KThIr$_3$Si$_2$B (P4/nmm) | r²SCAN+rVV10 | crystallographic density D$_x$: 9.13 g cm⁻³ | E$_{coh}$: 6.53 eV per atom | density of states at the Fermi energy: 0.319 per eV per atom
CsYCdS$_3$ (Cmcm) | r²SCAN+rVV10 | crystallographic density D$_x$: 4.23 g cm⁻³ | energy above the convex hull of competing phases: 15 meV atom⁻¹ | E$_{coh}$: 4.31 eV per atom
NaBiTi$_2$O$_6$ (I4mm) | DFT (r2SCAN) | DOS effective mass of electrons m$_{de}$: 3.38 m0 | hole density-of-states effective mass: 4.15 m0 | minimum energy separation to the next conduction band for states near the CBM: 0.06 eV | lightest principal electron mass: 0.78 m0 | splitting between the spin-up and spin-down conduction band minima: 0.00 eV | energy separation to the next conduction band at the CBM: 1.35 eV
AcVO$_4$ (I4$_1$/amd) | hybrid DFT (HSE06) | theoretical minimum vertical gap between the valence and conduction bands: 4.74 eV
BaCuAs (P6$_3$/mmc) | r²SCAN+rVV10 | area-weighted mean surface energy from the Wulff construction: 0.84 J/m² | area fraction of the dominant facet family in the Wulff shape: 42 % | flatness of the Wulff polyhedron: 1 | crystal elongation from the Wulff construction: 1.04 | particle sphericity from the Wulff construction: 0.95 | E$_f$ of a 5 nm nanoparticle: -0.750 eV per atom
barium tetragermanate-type BaSi$_4$O$_9$ (P321) | derived from HSE06, and from the study of self-trapping (r²SCAN, with the carrier's self-interaction removed), with any spin-orbit correction | theoretical conduction band minimum relative to the small hole polaron level, with any spin-orbit correction to E$_g$: 4.13 eV
HfGeSe$_3$ (R$\bar{3}$) | r²SCAN+rVV10 | crystallographic density D$_x$: 6.53 g cm⁻³ | energy above the convex hull of competing phases: 130 meV atom⁻¹ | E$_{coh}$: 4.67 eV per atom
KZr$_2$N$_3$ (P$\bar{3}$m1) | DFT (r2SCAN) | crystallographic density D$_x$: 5.12 g cm⁻³ | energy above the convex hull of competing phases: -128 meV atom⁻¹ | E$_{coh}$: 5.98 eV per atom
WSb$_2$O$_8$ (Cmcm) | r²SCAN+rVV10 | energy above the convex hull of competing phases: 124 meV atom⁻¹
Sr10Nb6O25 (P-6) | r²SCAN+rVV10 | magnetic moment: 0.00 μB/atom
UZr$_7$B$_{16}$ (P6/mmm) | DFT (r2SCAN) | incompressibility: 231 GPa
HfTi$_2$Sn$_3$B$_2$O$_9$N$_2$ (P312) | DFT (r2SCAN) | G: 24 GPa | Young modulus: 59 GPa
BaPdS (I4/mmm) | DFT (r2SCAN) | crystallographic density D$_x$: 5.29 g cm⁻³ | energy above the convex hull of competing phases: 276 meV atom⁻¹ | E$_{coh}$: 4.37 eV per atom
Co6OsAl (P-6m2) | DFT (r2SCAN) (remark: the magnetic order is undecided) | maximum magnetic moment on an individual atom: 1.61 μB | saturation magnetisation μ_0M_s: 1.08 T | absolute DOS spin polarization at E$_F$: 30 % | energy by which FM order is favored over the best competing order: 1 meV per magnetic atom
Al$_3$RuO$_6$ (R$\bar{3}$c) | DFT (r2SCAN) | atomic volume: 9.0 A^3/atom
CaSi$_2$B$_2$O$_8$ (1$\bar{1}$0) surface (P$\bar{1}$) | DFT (r2SCAN) | E$_{vac}$ − E$_{VBM}$: 6.34 eV
Th$_3$HfO$_8$ (P2$_1$/c) | hybrid DFT (HSE06) | theoretical minimum vertical gap between the valence and conduction bands: 6.20 eV | bandgap calculated with spin–orbit coupling (SOC): 6.06 eV
MgGeV$_2$O$_8$ (010) surface (P1) | DFT (r2SCAN) | surface energy per unit area: 0.70 J/m²
Al$_2$SbAs (Pmn2$_1$) | r²SCAN+rVV10 | ΔE$_f$: -0.40 eV per atom
NaBiSiO5 (Pna21) | DFT (r2SCAN) | incompressibility: 47 GPa
FeRh (P4/nmm) | DFT (r2SCAN) | maximum magnetic moment on an individual atom: 3.45 μB | saturation magnetisation μ_0M_s: 1.88 T | absolute DOS spin polarization at E$_F$: 64 % | energy by which FM order is favored over the best competing order: 28.2 meV per magnetic atom; vs experimental value: FeRh (CsCl type, Pm-3m): ordered moment 3.2 μB (for Fe, antiferromagnetic phase, neutron diffraction); FeRh (CsCl-type, Pm-3m): saturation moment per atom 1.85 μB (polycrystal, 52.0 at.% Rh; high-temperature ferromagnetic phase, extrapolated to 0 K, magnetization)
ZnSnF$_6$ (R$\bar{3}$) | hybrid DFT (HSE06) | theoretical energy band gap: 6.36 eV
Cd$_{30}$SnSe$_{16}$S$_{16}$ (Cm) | r²SCAN+rVV10 | crystallographic density D$_x$: 5.21 g cm⁻³ | energy above the convex hull of competing phases: 23 meV atom⁻¹ | E$_{coh}$: 2.88 eV per atom
Ti2TaAu2N2 (P63/mmc), (0001) surface | DFT (r2SCAN) (remark: on (0001), next to Au) | activation barrier E$_a$ for dissociative adsorption of H$_2$O(g) calculated with the r2SCAN functional: 1.50 eV | r2SCAN H$_2$O* dissociation barrier: 1.77 eV | r2SCAN saddle-point energy for H$_2$O dissociation: 1.50 eV | E$_{FS}$(H$_2$O dissociation, adjacent fragments, r²SCAN): 1.11 eV
(NO$_2$)$_7$Pd(NO)(PF$_6$)$_8$ (Pm) | HSE06+D3 | atomic volume: 12.6 A^3/atom
Zr2TiSe2 (I4/mmm) | r²SCAN+rVV10 | atomic volume: 20.8 A^3/atom
FeNi$_2$ (P$\bar{3}$m1) | DFT (r2SCAN) | incompressibility: 201 GPa
Ti$_3$O$_2$N$_2$ (R$\bar{3}$m) | DFT (r2SCAN) | theoretical energy band gap: 0.00 eV
LiGaZrSn$_2$Ta$_2$O$_{13}$ (P2$_1$), interstitial H | derived from HSE06, and from the study of a defect (r²SCAN, against HSE06's band edges) | H⁺ formation energy at the hydrogen donor level: 1.82 eV
Hf$_{13}$N$_{12}$Te$_{12}$ (P2/m) | DFT (r2SCAN) | magnetic moment: 0.00 μB/atom
KBaO(OH) (Cmcm) | r²SCAN+rVV10 | atomic volume: 16.8 A^3/atom
NaBa$_8$Al$_{12}$SbO$_{24}$ (Pm$\bar{3}$m) | DFT (r2SCAN) | theoretical minimum vertical gap between the valence and conduction bands: 1.31 eV